Calculated properties

α-cristobalite SiO2(101) with 4.9 single silanols per nm², reaction Zr-O-H* + ZrCl4 → Zr-O-ZrCl3* + HCl (next cycle's ligand exchange; following O-H* + ZrCl4 → O-ZrCl3* + HCl and then O-ZrCl3* + H2O → O-ZrCl2(OH)* + HCl and then O-ZrCl2(OH)* + H2O → O-ZrCl(OH)2* + HCl and then O-ZrCl(OH)2* + H2O → O-Zr(OH)3* + HCl; the grafted Zr is bonded to one O and one OH of the surface), 1.63 nm² cell | r2SCAN+rVV10 (remark: this method missed its lab check on barriers; a lower path may exist) | activation barrier (from the adsorbed state): 1.17 eV | transition-state energy (relative to the separated reactants): -0.81 eV | reverse barrier (from the adsorbed products): 0.02 eV | overall barrier (largest rise from any state to a later one, desorption included): 1.52 eV